Calculated properties

CsRb3AuBr3 (Amm2) by HSE06 (remark: doubtful: it includes the strain energy of another functional's geometry) → energy of mixing ΔE_mix (reference states: Cs4AuBr3 and Rb4AuBr3, both in space group Cmmm) 3.552 meV/atom